Simulation summary

DFT (r2SCAN) run on GaGe2O5 (No. 5) finished: calculated E_gap = 2.3 eV
DFT (r2SCAN) run on NaTe3 (No. 165) finished: formation energy per atom = -0.5 eV/atom [experimental value: formation enthalpy = -210.6 kJ/mol]